Computed values

amorphous In-Ga-Zn-O (In:Ga:Zn = 1:4:1), Zn atom (bonded to 4 O; 2.30 Å from the defect) at an O vacancy (charge +2; the missing O was bonded to 1 In, 1 Ga and 1 Zn; nearest metals Ga at 2.0 Å, Zn at 2.3 Å, In at 2.8 Å, Ga at 3.1 Å and Zn at 3.1 Å); HSE06 on r2SCAN geometries (remark: such values missed their lab check; a learned potential made the glass; includes a lasting rearrangement of the glass); quadrupole coupling C_Q of ⁶⁷Zn: 38.1 MHz